Simulation summary

Pd₃Al₂GaO₆ (#12) was studied in r²SCAN, where its mean density of states in a window of roughly ±0.4 eV centred on EF equals 0.139 states/eV per atom, its highest Γ-point phonon frequency of the simulation cell equals 755.1 cm⁻¹ and its formation energy referenced to the R-3m phases of PdGaO₂ and PdAlO₂ equals 4.512 meV atom⁻¹.
In₄B₂As₃Sb₃ (#156) (in the unit cell of Ga₄B₂As₃Sb₃) was studied in r²SCAN, where its mean density of states in a window of roughly ±0.4 eV centred on EF equals 0.195 states/eV per atom.
Cr₃WSb₈ (#89) was studied in optB88-vdW, where its mean density of states in a window of roughly ±0.4 eV centred on EF equals 0.614 states/eV per atom, its spin polarization near EF equals 16.05 % and its maximum site-projected spin moment equals 3.429 Bohr magnetons.
InAlTe₂ (#12) was studied in GAM (remark: doubtful: it relaxed to a cell whose proportions differ from the given one's by over 8%), where its mean density of states in a window of roughly ±0.4 eV centred on EF equals 0.184 states/eV per atom.
1T-niobium(IV) selenide (#164) was studied in LDA, where its mean density of states in a window of roughly ±0.4 eV centred on EF equals 0.561 states/eV per atom.
Within v2-sregTM, Sc₃Hf₂AlRh₆ (#71) ((010) in-plane biaxial strain of -3.6%) is found to have a mean density of states in a window of roughly ±0.4 eV centred on EF of 0.488 states/eV per atom.
Within r2SCAN+SOC, rock-salt cadmium(II) selenide is found to have a mean density of states in a window of roughly ±0.4 eV centred on EF of 0.254 states/eV per atom.
Within HSE, Mo2Sn2PtS10 (P-3m1) is found to have a mean density of states in a window of roughly ±0.4 eV centred on EF of 0.133 states/eV per atom, a spin polarization near EF of -45.69 % and a maximum site-projected spin moment of 0.142 Bohr magnetons.
Within LDA, Ir₁₀CoNi (#139) is found to have a mean density of states in a window of roughly ±0.4 eV centred on EF of 1.135 states/eV per atom, a spin polarization near EF of -8.82 % and a maximum site-projected spin moment of 1.160 Bohr magnetons.
Ni₅PtB₆ (#8) was studied in MS0, where its mean density of states in a window of roughly ±0.4 eV centred on EF equals 0.246 states/eV per atom.
CaYPt₂Cd (#5) was studied in r²SCAN, where its mean density of states in a window of roughly ±0.4 eV centred on EF equals 0.441 states/eV per atom, its highest Γ-point phonon frequency of the simulation cell equals 228.5 cm⁻¹ and its formation energy referenced to the Immm phases of Ca₂Pt₂Cd and Y₂Pt₂Cd equals -0.375 meV atom⁻¹.
Within vdW-DF3-opt2, CaYZn (#8) is found to have a mean density of states in a window of roughly ±0.4 eV centred on EF of 0.959 states/eV per atom.